First-principles data

Calculations on AgBi3Se6 (P-1) with PBEsol+D3(BJ) (remark: doubtful: it relaxed to a cell whose proportions differ from the given one's by over 8%) yield a formation enthalpy of -0.19 eV atom⁻¹.